{"formula": "hydroxylated (001) surface of monoclinic ZrO2 with 7.5 bridging OH groups per nm²", "case": "surface Zr atom (bonded to 6 O, and to N of the adsorbate; 1.0 Å below the adsorbate-free surface's top heavy atom) beside the adsorbed product of the step O-H* + O-Hf(NEtMe)3* → (O)2Hf(NEtMe)2* + HNEtMe (earlier: Hf(NEtMe)4 binds at O-H and loses NEtMe as HNEtMe), coverage 0.93 × 10¹⁴ cm⁻²", "xc": "PBEsol ΔSCF on r²SCAN+rVV10 geometries", "remark": "its lab check passed, but had no case like this; its calibration, in a metal, may not carry over; the product may have lower forms; less sure for a transition metal in a compound", "Zr 3d5/2 binding energy (referenced to the vacuum level of the adsorbate-free surface, calibrated to one measured line) [eV]": 186.16}